DFT results

- SiCl4 adsorbed on hydroxylated β-Ga2O3(010) with 5.8 terminal OH and 5.8 bridging OH per nm², non-dissociative adsorption, θ = 0.73 nm⁻²: r2SCAN+rVV10 (remark: at best metastable, as a reacted form is lower in r2SCAN+rVV10; a bond of the surface opens) shortest bond from adsorbate Cl to surface Ga 2.44 Å, shortest bond from adsorbate Si to surface O 1.75 Å, shortest hydrogen bond (O-H···Cl, from the surface's H to the acceptor) 2.00 Å, largest change in Si-Cl bond length on adsorption 0.308 Å
- atomic Cl/GaP(110), clean surface, areal density of adsorbates: 0.80 nm⁻²: r2SCAN+rVV10 shortest bond from adsorbate Cl to surface Ga 2.17 Å
- AlCl3 adsorbate on non-crystalline InGaZnO4 with an areal density of 6.9 OH groups per nm², non-dissociative adsorption, θ = 0.86 nm⁻²: r2SCAN+rVV10 (remark: one small patch, and a learned potential made the glass; the surface is metastable, as it has a lower form; a bond of the surface opens) shortest bond from adsorbate Cl to surface Ga 2.58 Å, shortest bond from adsorbate Al to surface O 1.74 Å, shortest hydrogen bond (O-H···Cl, from the surface's H to the acceptor) 2.12 Å, largest change in Al-Cl bond length on adsorption 0.142 Å
- HCl adsorbed on GaAs(110), with one OH on each top Ga and one H on each top As, coverage 0.74 per nm², reacted: split into Cl (on Ga) and OH2 (with OH from the surface, unbound), 1 Cl-H bond opened: r2SCAN+rVV10 (remark: the surface is metastable, as it has a lower form) shortest bond from adsorbate Cl to surface Ga 2.20 Å, shortest bond from adsorbate H to surface O 0.96 Å